Simulation summary

crystal	space group	system	theory	result
La₂C₂Se	C2/c	-	DFT-HSE06	cell volume per atom 21.7 Å^3/atom
ScAlGe	Cmcm	-	DFT-r2SCAN	bulk modulus B 96 GPa
BaPtSi	P2₁3	-	Meep, on r2SCAN	wire-grid polarizer extinction ratio at 365 nm 21.1 dB; wire-grid polarizer transmittance at 365 nm 64 %
NbMo3	Fm-3m	(310) surface	r2SCAN+rVV10	WF 3.92 eV
Ru₃GaGe₂	P4/mmm	-	phonons alone in r2SCAN, at 300 K	electron MFP at 300 K from r²SCAN 17.4 nm
Sr₂Pb₃O₈	C2/m	-	DFT-r2SCAN	D_calc 7.20 g cm⁻³; ΔE vs. competing phases -2 meV atom⁻¹; cohesive energy 4.39 eV atom⁻¹
Hf₄Fe₂In₅	P2/m	-	DFT-r2SCAN	maximum magnetic moment on an individual atom 1.49 Bohr magnetons; magnetization 0.09 T; magnitude of the spin polarization at the Fermi level 18 %; lowest energy among non-FM spin configurations, referenced to FM 7 meV per magnetic atom
TiGeO₄	Cmmm	-	DFT-r2SCAN	phononic thermal conductivity κ_ph parallel to the crystallographic a axis at 300 K from the BTE at the r2SCAN level 12.61 W/(m K); lattice contribution to the thermal conductivity along b at 300 K (Boltzmann transport, r2SCAN meta-GGA) 16.23 W/(m K); lattice thermal conductivity κ_L in the c direction at 300 K from the phonon BTE with the r2SCAN functional 27.50 W/(m K); Λ_50 at 300 K (phonon BTE, r2SCAN) 22.7 nm; Tr(κ_L)/3 of the isotopically pure material at 300 K (BTE, r2SCAN functional) 19.08 W/(m K); Γ_4ph/Γ_total of heat-carrying phonons at 300 K (r2SCAN, BTE) 7.2 %
In₂Te₂S	Imm2	-	DD-r2SCANH with spin-orbit coupling	excess of the smallest direct bandgap over the fundamental bandgap at the DD-r2SCANH level 0.00 eV
Mn₅O₈	C2/m	-	PBEsol, quasi-harmonic to first order	mean linear thermal expansivity at 300 K calculated with the PBEsol functional 5.6 ×10⁻⁶ K⁻¹; average α_L (PBEsol, 300–1000 K) 6.4 ×10⁻⁶ K⁻¹; mode-averaged Grüneisen parameter at 300 K calculated with the PBEsol functional 0.75; PBEsol temperature derivative of pressure at constant volume at 300 K 2.37 MPa/K
LuZnSn	P63/mmc	-	DFT-r2SCAN	bulk modulus B 73 GPa
Y3AlO6	Cmc21	-	r2SCAN with the gap of HSE06, with independent particles	largest principal value of the long-wavelength refractive index n_∞ 1.88; oscillator energy in the single-oscillator model of refractive index dispersion 11.0 eV